MS0 predicts that rhombohedral Zr₂SiN (R3̄m) (with the lattice vectors of Zr₂AlN) has an electronic DOS in a window of about ±0.2 eV centered on the Fermi energy of 0.435 states/eV per atom and a mean carrier speed at the Fermi energy of 6.054 10⁵ m/s.
r²SCAN gives Ga2Al4PNAs4 (Cm) a calculated lowest direct bandgap of 0.720 eV.
r²SCAN gives orthorhombic Al₃InSb₂As₂ (Amm2) (remark: without LO-TO splitting) a highest-frequency Γ mode without LO–TO splitting of 345 cm-1.
GGA-PBEsol gives cubic potassium zirconium tungsten oxide (K₂ZrWO₆) (Fm3̄m) an isotropic Poisson ratio (VRH) of 0.248, a longitudinal sound velocity v_l (polycrystalline) of 7.534 km/s, a v_t (polycrystal) of 4.359 km/s and a Debye temperature from elastic constants of 611.7 K.